Computed values

Within PBEsol, a Ta atom occupying a Te lattice site in Fr4TeO5 (I4) (sublattice concentration 1/4) is found to have a net spin moment of the cell of 1 μB.

Within PBEsol, a Fe atom occupying a Cu lattice site in Zn-kapellasite (H6Cu3ZnO6Cl2) (sublattice concentration 1/6) is found to have a net spin moment of the cell of 9 μB and a largest spin moment on one atom of 3.691 μB.

Within r2SCAN, a neutral B-on-Se antisite defect (site 3 of 4) in K2B2Se7 (P-1) (44-atom simulation cell) is found to have a net spin moment of the cell of 1 μB and a largest spin moment on one atom of 0.263 μB.

A F atom occupying an O lattice site (site 2 of 2) in zinc chromium tin oxide ZnCr2SnO6 (R3) (sublattice concentration 1/24) was studied in PBEsol (remark: doubtful: the moment doesn't fit the electron count, so bands are partly filled on this k-mesh), where its net spin moment of the cell equals 24.85 μB and its largest spin moment on one atom equals 2.649 μB.

Within r2SCANh, a neutral Ge vacancy (next to 2 Ge and 2 Si) in SiGe (P-4m2) (64-atom cell) (remark: doubtful) is found to have a net spin moment of the cell of 2 μB.

Within PBEsol+U, a neutral F vacancy (next to 1 Ni and 1 Y) in Y2NiF8 (C2/m) (33-atom cell) is found to have a net spin moment of the cell of 5 μB and a largest spin moment on one atom of 1.794 μB.

A Ge atom occupying a Ga lattice site (site 3 of 4) in cadmium gallium aluminum oxide CdGa5Al5O16 (Cm) (sublattice concentration 1/5) was studied in r2SCAN+D3(BJ) (remark: doubtful: the moment doesn't fit the electron count, so bands are partly filled on this k-mesh), where its net spin moment of the cell equals 0.875 μB and its largest spin moment on one atom equals 0.206 μB.

Within optPBE-vdW, a neutral Se interstitial in KCr5Se8 (C2/m) (28-atom cell) is found to have a net spin moment of the cell of 30 μB and a largest spin moment on one atom of 3.024 μB.

Within PBEsol, a Bi atom occupying a Te lattice site (site 2 of 2) in TaTe2H (R3m) (sublattice concentration 1/32) (remark: doubtful: the moment doesn't fit the electron count, so bands are partly filled on this k-mesh) is found to have a net spin moment of the cell of 0.500 μB and a largest spin moment on one atom of 0.148 μB.

Within r2SCAN, an In atom occupying a Ge lattice site in YZnGeN3 (Cc) (sublattice concentration 1/6) is found to have a net spin moment of the cell of 1 μB and a largest spin moment on one atom of 0.354 μB.

Within HSE06, Ti substituting for V (site 1 of 3) in V3GaO8 (Cm) (11.1% Ti) is found to have a net spin moment of the cell of 5 μB and a largest spin moment on one atom of 1.043 μB.

Within LDA, Ru substituting for Se (site 1 of 2) in epsilon-InSe (P-6m2) (1 in 16) (remark: doubtful: the moment doesn't fit the electron count, so bands are partly filled on this k-mesh) is found to have a net spin moment of the cell of 1.667 μB and a largest spin moment on one atom of 1.223 μB.

Within rev-vdW-DF2, a neutral I vacancy in H6CdI2C2N2O2 (P-1) (30-atom cell) is found to have a net spin moment of the cell of 1 μB and a largest spin moment on one atom of 0.272 μB.

Within HSE06+D3(BJ), a P atom occupying a S lattice site in AgHS (Aem2) (sublattice concentration 1/8) (remark: doubtful) is found to have a net spin moment of the cell of 0.251 μB and a largest spin moment on one atom of 0.135 μB.

W substituting for Ga in zinc-blende GaAs (F-43m) (1 in 16) was studied in PBEsol, where its net spin moment of the cell equals 1.072 μB and its largest spin moment on one atom equals 0.625 μB.

A N atom occupying an O lattice site in barium indium oxide BaIn2O4 (I41/amd) (sublattice concentration 1/16) was studied in mBEEF, where its net spin moment of the cell equals 0.999 μB and its largest spin moment on one atom equals 0.595 μB.

I substituting for Te in ZrOTe (P4/nmm) (1 in 8) was studied in r2SCAN+D3(BJ) (remark: doubtful), where its net spin moment of the cell equals 0.110 μB and its largest spin moment on one atom equals 0.017 μB.

Neutral interstitial O in lead iron hafnium oxide PbFe2HfO6 (Amm2) (30-atom simulation cell) was studied in BEEF-vdW (remark: not the ground state), where its net spin moment of the cell equals 30 μB and its largest spin moment on one atom equals 3.922 μB.

Within N12, Si substituting for Sb in RbSrSb (P4/nmm) (1 in 8) is found to have a net spin moment of the cell of 1 μB and a largest spin moment on one atom of 0.189 μB.

Within BLYP, a Pt atom occupying an Ag lattice site (10-fold site) in strontium silver oxide SrAgO2 (C2/m) (sublattice concentration 1/6) is found to have a net spin moment of the cell of 1 μB and a largest spin moment on one atom of 0.500 μB.

Within r2SCAN+rVV10, a Fe atom occupying a Hg lattice site in cinnabar-type HgO (sublattice concentration 1/12) (remark: doubtful: the moment doesn't fit the electron count, so bands are partly filled on this k-mesh) is found to have a net spin moment of the cell of 4.829 μB and a largest spin moment on one atom of 3.780 μB.

A Ta atom occupying an Ag lattice site in delafossite AgInO2 (R-3m) (sublattice concentration 1/7) was studied in r2SCAN, where its net spin moment of the cell equals 2.074 μB.

Within HSE06, a Pt atom occupying a Sn lattice site in D019 Fe3Sn (sublattice concentration 1/6) (remark: doubtful) is found to have a net spin moment of the cell of 54.45 μB.

A neutral missing Cu atom in lithium copper aluminum selenide LiCuAl2Se4 (I-42m) (32-atom simulation cell) was studied in r2SCAN (remark: doubtful), where its net spin moment of the cell equals 0.999 μB.